Simulation summary

Compound; Symmetry; Case; Functional; Remark; top zone-centre optical mode [cm-1]
Nb7Zr; P2/m; -; SevenNet-0 (machine-learned potential); without LO-TO splitting; 149
NbZr2HfO8; Pmm2; -; PET-OMat-S (machine-learned potential); without LO-TO splitting; 656
Ga2ZnNi; P-3m1; -; PET-MAD-S 1.6 (machine-learned potential); without LO-TO splitting; 297
In2Sc2YN5; Imm2; under biaxial strain of +1% in the (001) plane; LDA; without LO-TO splitting; 601